Sc₂S₂Te [Immm]; GLLB-SC; hole mass (harmonic mean over directions) 0.333 m_e
SbRhF6 [R-3]; N12; hole mass (harmonic mean over directions) 4.020 m_e